First-principles data

HfNb3Ru4 in Pmmm by r²SCAN → distance between the nearest niobium and ruthenium atoms 2.70 Å, distance between the nearest hafnium and ruthenium atoms 2.74 Å
(O2)Sb(Cl2)F6 in P-1 by r2SCAN+rVV10 → NN O–O separation 1.17 Å, distance between the nearest antimony and fluorine atoms 1.89 Å, NN Cl–Cl separation 1.94 Å
Ba3PtAs in P21/c by r2SCAN+rVV10 → distance between the nearest barium and platinum atoms 3.15 Å, distance between the nearest barium and arsenic atoms 3.26 Å
Sr2YCu2CoO7 in Fmmm by r2SCAN+U → distance between the nearest cobalt and oxygen atoms 1.82 Å, distance between the nearest copper and oxygen atoms 1.91 Å, distance between the nearest strontium and oxygen atoms 2.37 Å, distance between the nearest yttrium and oxygen atoms 2.38 Å
CrCo7 in P-6m2 by r²SCAN → NN Co–Co separation 2.45 Å, distance between the nearest chromium and cobalt atoms 2.49 Å
C10H15Cl2CrO in P-1 by r2SCAN+rVV10 → distance between the nearest hydrogen and carbon atoms 1.09 Å, NN C–C separation 1.40 Å, distance between the nearest chromium and oxygen atoms 1.57 Å, distance between the nearest chromium and chlorine atoms 2.22 Å
InGaSn in Fmmm by r²SCAN → NN Ga–Ga separation 2.74 Å, distance between the nearest indium and gallium atoms 3.02 Å, NN Sn–Sn separation 3.13 Å
K6HfF12 in R-3 by r²SCAN → distance between the nearest hafnium and fluorine atoms 2.01 Å, NN F–F separation 2.37 Å, distance between the nearest potassium and fluorine atoms 2.57 Å
CoIrZnGa in F-43m by r²SCAN → distance between the nearest cobalt and gallium atoms 2.56 Å, distance between the nearest cobalt and zinc atoms 2.56 Å, distance between the nearest iridium and zinc atoms 2.56 Å
NiAsO4·H2O in C2/c by r2SCAN+U → distance between the nearest hydrogen and oxygen atoms 0.99 Å, distance between the nearest arsenic and oxygen atoms 1.69 Å, distance between the nearest nickel and oxygen atoms 1.87 Å
SrZnP14 in Pnma by r²SCAN → NN P–P separation 2.19 Å, distance between the nearest zinc and phosphorus atoms 2.40 Å, distance between the nearest strontium and phosphorus atoms 3.05 Å
GaAlSn in F-43m by r²SCAN → distance between the nearest aluminum and tin atoms 2.82 Å, distance between the nearest gallium and aluminum atoms 2.82 Å
CoNi3Rh3 in P63/m by r²SCAN → NN Ni–Ni separation 2.49 Å, distance between the nearest nickel and rhodium atoms 2.53 Å, distance between the nearest cobalt and rhodium atoms 2.59 Å
ordered Sr0.5Ca0.5Zn in Fm-3m by r²SCAN → distance between the nearest calcium and zinc atoms 3.27 Å, distance between the nearest strontium and zinc atoms 3.27 Å
Sc2S in P63mc by r²SCAN → distance between the nearest scandium and sulfur atoms 2.55 Å
PaP2S6 in P42/m by r2SCAN+rVV10 → distance between the nearest phosphorus and sulfur atoms 2.01 Å, distance between the nearest protactinium and sulfur atoms 2.78 Å
Sc2Ni2Ga3 in C2/m by r²SCAN → distance between the nearest nickel and gallium atoms 2.42 Å, distance between the nearest scandium and nickel atoms 2.70 Å
Mg2Co3Ga in P63/mmc by r²SCAN → NN Co–Co separation 2.39 Å, distance between the nearest cobalt and gallium atoms 2.47 Å, distance between the nearest magnesium and cobalt atoms 2.85 Å
Ca3Au2Zn2P4 in P-3m1 by r²SCAN → distance between the nearest gold and phosphorus atoms 2.41 Å, distance between the nearest zinc and phosphorus atoms 2.48 Å, distance between the nearest calcium and phosphorus atoms 2.98 Å, distance between the nearest calcium and gold atoms 3.14 Å
PdUSe3 in Pnma by r²SCAN → distance between the nearest palladium and selenium atoms 2.49 Å, distance between the nearest uranium and selenium atoms 2.88 Å
Ac6AsP5 in C2/m by r2SCAN+rVV10 → distance between the nearest actinium and phosphorus atoms 3.13 Å, distance between the nearest actinium and arsenic atoms 3.18 Å
PmY2In3Te6 in C2/m by r2SCAN+rVV10 → distance between the nearest yttrium and tellurium atoms 3.09 Å, distance between the nearest promethium and tellurium atoms 3.14 Å, distance between the nearest indium and tellurium atoms 3.35 Å
Ta2Pd9Au in P4/mmm by r²SCAN → distance between the nearest tantalum and palladium atoms 2.65 Å, NN Pd–Pd separation 2.75 Å, distance between the nearest palladium and gold atoms 2.79 Å
LaNiP in P63/mmc by r²SCAN → distance between the nearest nickel and phosphorus atoms 2.31 Å, distance between the nearest lanthanum and nickel atoms 3.10 Å
FeIr5 in P4/mmm by r²SCAN → distance between the nearest iron and iridium atoms 2.62 Å, NN Ir–Ir separation 2.72 Å
Sc12Cu6Ga in Im-3 by r²SCAN → NN Cu–Cu separation 2.37 Å, distance between the nearest scandium and copper atoms 2.51 Å, distance between the nearest scandium and gallium atoms 3.15 Å
Sr2ZrSnO6 in P21/c by r²SCAN → distance between the nearest tin and oxygen atoms 2.06 Å, distance between the nearest zirconium and oxygen atoms 2.09 Å, distance between the nearest strontium and oxygen atoms 2.53 Å
Na3Ho2ScTe6 in C2/m by r2SCAN+rVV10 → distance between the nearest scandium and tellurium atoms 2.96 Å, distance between the nearest holmium and tellurium atoms 3.05 Å, distance between the nearest sodium and tellurium atoms 3.17 Å
LiAgSO4 in I-4 by r²SCAN → distance between the nearest sulfur and oxygen atoms 1.48 Å, distance between the nearest lithium and oxygen atoms 1.95 Å, distance between the nearest silver and oxygen atoms 2.39 Å
HfTaFe2 in P4/mmm by r²SCAN → distance between the nearest hafnium and iron atoms 2.68 Å, distance between the nearest tantalum and iron atoms 2.68 Å
NiRhSi in P4/nmm by r²SCAN → distance between the nearest nickel and silicon atoms 2.31 Å, distance between the nearest rhodium and silicon atoms 2.35 Å
HfZr6Zn5 in Immm by r²SCAN → distance between the nearest zirconium and zinc atoms 2.84 Å, distance between the nearest hafnium and zirconium atoms 3.01 Å